Simulation summary

formula  symmetry  functional  E(VB) − E(VB−1) [eV]
In2K2O6Pb  C2/m  r²SCAN  0.00
C18H10N2O  P-1  r2SCAN+rVV10  0.09